Calculated properties

Task: estimate the SCAN+rVV10 result for cubic SiN2 (Pa-3, no. 205) (ε_biax = +2.4% in the (001) plane).
Answer: computed bandgap 5.43 eV